Task: estimate the HSE06 hybrid DFT result for the (100) surface of C2H12N6O6S2Zn in Fdd2, orthorhombic (outermost layer H, subsurface N (out of NO), 2 H (out of H3N), CNS (out of CNSO), O (out of CNSO), O, H, HN (out of H3N), O (out of NO), H, ZnH2 and NO, from the bulk band edges).
Answer: IP 6.70 eV

Task: estimate the r2SCAN+rVV10 result for TaHSe2 in R3m, rhombohedral.
Answer: electron affinity of the monolayer 3.67 eV, layer thickness z_max − z_min from atomic coordinates 3.49 angstrom, layer strain upon isolation from the bulk 0.0 %, d_interlayer (bulk) 6.70 angstrom and shortest distance between atoms in adjacent layers 3.77 angstrom

Q: What does r2SCAN+rVV10 with HSE06 band edges give for P_S in 1T-ZrS2 in P-3m1, trigonal?
A: The FWHM at room temperature of the luminescence from electron capture by a centre of charge 0 is 0.38 eV.

Q: What does r2SCAN with HSE06 band edges give for Sr_C in 4H-SiC (site 2a at 0 0 0.19) (remark: further charges may be stable)?
A: The ZPL (h⁺ capture at q = +2) is 1.64 eV, the E_rel (h⁺ capture at q = +2) is 0.30 eV, the mean energy of the phonons coupled to hole capture by a centre of charge +2 is 81 meV, the lower limit of the Huang-Rhys parameter for hole capture at q = +2 is 3.7, the classical barrier ΔE_b for non-radiative hole capture in the +2 charge state is 1.51 eV and the free-to-bound emission peak (radiative hole capture, initial q = +2) is 1.34 eV.

Q: What does PBE0 give for Al_Ga–C_O in monoclinic Ga2O3 (remark: Al_Ga–C_O(+4) has rearranged away from the named sites)?
A: The metastable (4+/3+) defect level above the top of the valence band is 2.70 eV.

Task: estimate the r2SCAN+rVV10 with HSE06 band edges result for Li_i in rock-salt BaS in Fm-3m, cubic.
Answer: (+/0) defect level above the top of the valence band 3.08 eV and (+/0) defect level below the bottom of the conduction band 0.04 eV

Q: What does RPA+ on HSE06's orbitals give for Li diffusing interstitially in GaAs (q=+1)?
A: The 3D migration barrier is 0.54 eV.

Task: estimate the r2SCAN meta-GGA result for rhombohedral AlF3.
Answer: nearest-neighbour Al–F distance 1.80 angstrom

Task: estimate the r2SCAN with HSE06 band edges result for F on O's site in Sr3MoO6 in P21/c (site 4e at 0.4 0.24 0.06) (remark: further charges may be stable).
Answer: (+/0) defect level above the top of the valence band 2.93 eV and (+/0) defect level below the bottom of the conduction band 0.77 eV

Task: estimate the r2SCAN with HSE06 band edges result for Tb3CuSnS7 in P63.
Answer: Fermi-level limit for hole doping measured upward from the top of the valence band 0.43 eV and depth of the n-type pinning level below E_C 0.82 eV

Task: estimate the r2SCAN meta-GGA result for the (100) surface of LaRuSi3 in I4mm, tetragonal (outermost layer LaRuSi3, subsurface LaRuSi3).
Answer: work function φ 3.97 eV

Task: estimate the r2SCAN with HSE06 band edges result for Li on Zn's site in MgZn7O8 in Cm (site 2a at 0.58 0 0.67) (remark: further charges may be stable).
Answer: (0/−) defect level above the top of the valence band 0.57 eV and (0/−) defect level below the bottom of the conduction band 2.25 eV